Formula & Space group & Theory & Result \\
\hline
triclinic C18H32Cl2N2O4 & P-1 & HSE & calculated Eg (direct) 2.63 eV; calculated band gap with SOC 2.63 eV \\
trigonal SrCmIO6 & P-31c & r²SCAN & calculated Eg (direct) 2.30 eV \\
tetragonal ordered Sr0.5Ca0.5MoO4 & I-4m2 & HSE & calculated Eg (direct) 5.36 eV; calculated band gap with SOC 5.36 eV \\
monoclinic C8H6CdClN3O3S & P21 & HSE & calculated Eg (direct) 5.27 eV; calculated band gap with SOC 5.26 eV \\
rhombohedral SrCdSbBr & R-3m & HSE & calculated Eg (direct) 1.01 eV; calculated band gap with SOC 0.77 eV; calculated direct band gap with SOC 0.79 eV \\
TlGeIO6 & P312 & HSE & calculated Eg (direct) 3.23 eV; calculated band gap with SOC 2.98 eV; calculated direct band gap with SOC 3.22 eV \\
orthorhombic ZnNiFeO(PO4)2 & Pnma & HSE & calculated Eg (direct) 1.06 eV \\
β-CrPO4 & - & HSE & calculated Eg (direct) 4.39 eV \\
monoclinic K2Au2ThSe4 & C2/m & r2SCAN+rVV10 & calculated Eg (direct) 0.70 eV; calculated band gap with SOC 0.66 eV \\
tetragonal Cs4SnS4 & P42/nmc & HSE & calculated Eg (direct) 3.51 eV; calculated band gap with SOC 3.47 eV; calculated direct band gap with SOC 3.47 eV \\
orthorhombic LiTl2VO4 & Cmc21 & HSE & calculated Eg (direct) 4.41 eV; calculated band gap with SOC 4.05 eV; calculated direct band gap with SOC 4.19 eV \\
Sr2AtO6H & P1 & r²SCAN & calculated Eg (direct) 1.96 eV; calculated band gap with SOC 1.85 eV; calculated direct band gap with SOC 2.00 eV \\
orthorhombic Na2MgI2Br2 & Cmmm & HSE & calculated Eg (direct) 4.77 eV; calculated band gap with SOC 4.55 eV; calculated direct band gap with SOC 4.57 eV \\
tetragonal Ba5PtSe4 & I4/mmm & HSE & calculated Eg (direct) 1.88 eV; calculated band gap with SOC 1.75 eV; calculated direct band gap with SOC 1.75 eV \\
orthorhombic CsAgCu2Cl4 & I222 & HSE & calculated Eg (direct) 4.19 eV; calculated band gap with SOC 3.53 eV \\
monoclinic KCuP2O6 & C2/c & HSE & calculated Eg (direct) 4.63 eV; calculated band gap with SOC 4.59 eV \\
orthorhombic SrLaTiO4 & Aem2 & HSE & calculated Eg (direct) 1.54 eV \\
trigonal BiTiTaO6 & P-31c & HSE & calculated Eg (direct) 3.29 eV; calculated band gap with SOC 2.57 eV; calculated direct band gap with SOC 2.74 eV \\
Sb2(SO4)3 & P21/c & HSE & calculated Eg (direct) 5.66 eV; calculated band gap with SOC 5.47 eV; calculated direct band gap with SOC 5.55 eV \\
orthorhombic BaMnSn2Se4 & Cmcm & r2SCAN+rVV10 & calculated Eg (direct) 0.63 eV; calculated band gap with SOC 0.55 eV \\
monoclinic NaTlBeCl4 & P21/m & HSE & calculated Eg (direct) 5.82 eV; calculated band gap with SOC 5.09 eV; calculated direct band gap with SOC 5.27 eV \\
monoclinic BaSr2MnCl8 & P2/m & HSE & calculated Eg (direct) 5.38 eV \\
tetragonal Sr2Cu3O4I2 & I4/mmm & r2SCAN+U & calculated Eg (direct) 1.21 eV; calculated band gap with SOC 0.73 eV \\
hexagonal FeV3S6 & P6322 & HSE & calculated Eg (direct) 0.77 eV \\